Crystal	Symmetry	Case	Theory	Remark	Result
o-hafnium dioxide	Pca2$_{1}$, No. 29	(V$_{O}$–Ti$_{Hf}$) defect complex, lowest-energy configuration for each charge state	HSE06	the supercell may bias an open shell's anisotropy; not checked against measurements	lowest principal value of the elastic dipole (positive if it expands the crystal) (charge +1, Fermi level at the valence band top) -9.7 eV; middle principal value of the elastic dipole (positive if it expands the crystal) (charge +1, Fermi level at the valence band top) -3.6 eV; highest principal value of the elastic dipole (positive if it expands the crystal) (charge +1, Fermi level at the valence band top) 2.6 eV
Al- and V-codoped o-HfO$_{2}$ (Pca2₁), Al at 6.25% and V at 6.25% of the cation sublattice	-	cell and ions relaxed to zero stress, single Hf$_{28}$Al$_{2}$V$_{2}$O$_{64}$ SQS cell	r2SCAN+rVV10	-	density 9.717 g/cm³; effective polar phonon frequency 269 cm-1
CaRh$_{2}$P$_{2}$	I4/mmm, No. 139	DFT-r2SCAN optimised crystal structure	PBEsol	-	product ρλ of resistivity and mean free path (constant mean free path, along a) 28.5 ×10⁻¹⁶ Ω m²; product ρλ of resistivity and mean free path (constant mean free path, along c) 12.6 ×10⁻¹⁶ Ω m²; product ρλ of resistivity and mean free path (constant mean free path, from the conductivity's mean over directions) 20.0 ×10⁻¹⁶ Ω m²
methylated a-SiO$_{2}$ (SiOCH model) with 2.8 Si-CH$_{3}$ and 1.4 OH per nm²	-	MoO2Cl2 adsorbed on a full inhibitor layer of (dimethylamino)trimethylsilane (bound by SiMe3(NMe2) + H* → SiC3H9* + C2H7N; 0.7 per nm²), slab cell with a surface area of 1.45 nm²	transition-state theory on ωB97M-V//r2SCAN+rVV10	not checked against measurements; one patch of a glass that a learned potential made; the slab may have a lower form; with estimated vibrations	log10 of the rate constant of molecular desorption in s⁻¹ (250 °C) 13.0
amorphous Al2O3 with 7.2 OH per nm²	-	dicarbonyl(methylcyclopentadienyl)(nitrosyl)molybdenum adsorbed on a full inhibitor layer of (dimethylamino)trimethylsilane (bound by SiMe3(NMe2) + H* → SiC3H9* + C2H7N; 2.7 per nm²), less one molecule per cell,, 1.11 nm² cell	transition-state theory on ωB97M-V//r2SCAN+rVV10	not checked against measurements; one patch of a glass that a learned potential made; the slab has a lower form; with estimated vibrations	Arrhenius activation energy of molecular desorption (250 °C) 1.02 eV; log10 of the rate constant of molecular desorption in s⁻¹ (150 °C) 7.4; log10 of the rate constant of molecular desorption in s⁻¹ (250 °C) 9.8; log10 of the rate constant of molecular desorption in s⁻¹ (350 °C) 11.3
gas-phase reaction SiCl(CH3)3 + SiH(OSiH3)3 → Si(CH3)3(Si(OSiH3)3) + HCl	-	second reactant: a molecular model of a hydride; surface modeled: silica	PBE0-D3(BJ)//ωB97X-D3(BJ)	not checked against measurements	activation enthalpy at 298 K (from separated reactants, singlet path) 207.4 kJ/mol
TiAl3	I4/mmm	C migration by the interstitial mechanism, in the slowest direction, nearly isotropic	PBEsol + harmonic transition-state theory on rescaled r2SCAN geometries and vibrations	not checked against measurements	log10 of the diffusivity in m²/s (100 °C) -34.8; log10 of the diffusivity in m²/s (400 °C) -21.5; log10 of the diffusivity in m²/s (800 °C) -15.5; activation energy of diffusion (Arrhenius slope at 400 °C) 2.20 eV; log10 of the diffusion prefactor D0 in m²/s (400 °C) -5.0
dissociation of gaseous PtBr into Pt and Br atoms	-	-	CCSD(T)//ωB97X-D3(BJ)	not checked against measurements; a ground state's spin is unsure	bond dissociation energy at 0 K 2.84 eV
one Ti atom on free-standing graphene with a six-atom hole (one ring)	-	-	rev-vdW-DF2 on r2SCAN+rVV10 geometries	the same calculation in r2SCAN+rVV10 missed its lab check	binding energy (at its deepest site, against the free atom, positive if bound) 9.16 eV; energy relative to an adatom on the pristine sheet (at its deepest site) -7.40 eV
ion-pair production in the gas phase (e + NiCl$_{2}$(OH$_{2}$) → NiCl(OH$_{2}$)⁺ + Cl⁻ + e)	-	-	CCSD(T)//ωB97X-D3(BJ)	not checked against measurements	thermochemical threshold energy at 0 K 7.90 eV
Ir(111), with a quarter layer of O in fcc hollows (2×2), after adsorbing 11.8 Cl per nm²	-	A = 1.02 nm² per surface cell	r2SCAN+rVV10	a rebuilt layer, which a real surface needn't reach; r2SCAN+rVV10's magnetism here may be an artefact	mean Bader charge (added Cl bonded to 1 Ir) -0.34 e; mean Cl-Ir bond length (added Cl bonded to 1 Ir) 2.281 Å
dissociation of an isolated CF$_{3}$CH$_{2}$CH$_{3}$ molecule into CH$_{3}$CHCF$_{3}$ and H⁻ upon capture of a free electron	-	parent molecule: 1,1,1-trifluoropropane	r2SCAN-D4//ωB97X-D3(BJ)	not checked against measurements	thermochemical threshold energy at 0 K 3.35 eV
solution-phase reaction H$_{2}$O + Si(OH)(OSiH$_{3}$)$_{2}$(NHSiH$_{3}$) → SiH$_{3}$(NH$_{2}$) + Si(OH)$_{2}$(OSiH$_{3}$)$_{2}$ (solvent: water)	-	pure water as a continuum only, non-dissociated solutes at 1 mol/L	PBE0-D3(BJ)/SMD//B3LYP-D4	checked against only a few measurements	Gibbs energy of reaction at 25 °C -32.4 kJ/mol
HF$_{2}$⁻-induced splitting of Si(CH$_{3}$)$_{3}$-NHSiH$_{3}$ (SiCN model cluster) at its Si–N bond under aqueous conditions	-	explicit solvation by 3 further H2O, 1 mol dm⁻³ etchant, by an associative mechanism	LC-ωPBE-D3(BJ)/SMD//B3LYP-D4	this method missed its lab check; ωB97M-V's Si-N barriers are far below those from measured etch rates	Gibbs energy barrier at 25 °C (largest rise from the reactants or any minimum reached first) 79.4 kJ/mol; log10 of the Eyring rate per bond in s⁻¹ (25 °C, 1 mol/L of etchant) -1.1
the gas-phase reaction Al(N(CH3)2)F2 → AlF2 + N(CH3)2	-	-	a collision-limit estimate on ωB97M(2)//PBE0-D3(BJ) with Lindemann falloff	not checked against measurements	log10 of an upper bound on the rate constant in s⁻¹ (300 °C, in 100 Pa of N2) -15.9
silicon monovacancy near the interface of SiO$_{2}$ with the (110) face of silicon	-	2.9 Å into the Si from interface 1, at a site bonded to 4 Si	HSE06	one site in one model; this method missed its lab check	transition level above valence band of Si (0/-1) 0.68 eV; transition level below conduction band of Si (0/-1) 0.44 eV; transition level above valence band of amorphous SiO2 (0/-1) 4.22 eV; transition level below conduction band of amorphous SiO2 (0/-1) 3.25 eV